Simulation summary

Compound & Symmetry & Case & Theory & Remark & Result \\
\hline
(20$\bar{2}$5)-oriented BTa$_{3}$ surface & R$\bar{3}$c & - & r2SCAN & - & surface energy γ 2.83 J m⁻² \\
antiperovskite AgMn$_{3}$N & Pm$\bar{3}$m & - & r2SCAN & - & magnetic moment per atom 2.19 μB per atom \\
BNiTe$_{3}$ & P$\bar{3}$m1 & - & r2SCAN+rVV10 & - & magnetic moment per atom 0.00 μB per atom \\
(1 0 $\bar{2}$)-oriented Br$_{4}$LiTl surface & P2$_{1}$/c & - & r2SCAN+rVV10 & - & surface energy γ 0.16 J m⁻² \\
Cs2LaF5 & Cmcm & - & PBE0 & - & pyrohydrolysis reaction energy (HF release) 0.95 eV per HF \\
Co$_{2}$NbSi & P2$_{1}$/m & - & r2SCAN & the magnetic order is undecided & max. atomic moment 1.74 μ_B; volume magnetization μ$_{0M}$ 0.47 T; magnitude of the spin polarisation P at the Fermi energy 21 %; E(lowest non-FM order) − E(FM) 3 meV per magnetic atom \\
Ag2GaBO4 & P42/mcm & - & r2SCAN & - & E$_{form}$ -1.43 eV per atom \\
BiNi2TiO6 & P21 & - & r2SCAN+U+rVV10 & - & volume per atom 11.8 Å³ per atom \\
CrFe$_{3}$O$_{8}$ & Cmmm & - & r2SCAN & - & volume per atom 9.6 Å³ per atom \\
BiO$_{5}$Ti$_{2}$ & P$\bar{1}$ & - & r2SCAN+U+rVV10 & - & magnetic moment per atom 0.00 μB per atom \\
CoGaNbS$_{5}$ & P$\bar{3}$m1 & - & r2SCAN+rVV10 & - & E$_{form}$ -0.84 eV per atom \\
α-Sr2VO4 & I4/mmm & - & the RPA on the spins' coupling (on r2SCAN+U's orbitals) & - & RPA energy difference ΔE = E(AFM) − E(FM) -62 meV per magnetic atom; RPA cation–anion–cation exchange constant -15.6 meV \\
(1 $\bar{1}$ 0)-oriented Ca$_{4}$Ge$_{5}$O$_{24}$Sr$_{4}$Ti$_{3}$ surface & P1 & - & r2SCAN & - & surface energy γ 1.30 J m⁻² \\
berlinite (aluminum phosphate) & P3$_{1}$21 & (01$\bar{1}$1) slab & r2SCAN & - & surface energy γ 1.20 J m⁻² \\
MnTa$_{4}$ & R$\bar{3}$m & - & r2SCAN & - & bulk elastic modulus 215 GPa \\
H$_{7}$Li$_{10}$Rh$_{2}$ & P$\bar{3}$m1 & - & r2SCAN & the magnetic order is undecided & max. atomic moment 0.23 μ_B; volume magnetization μ$_{0M}$ 0.00 T; magnitude of the spin polarisation P at the Fermi energy 0.00 %; E(lowest non-FM order) − E(FM) -1 meV per magnetic atom \\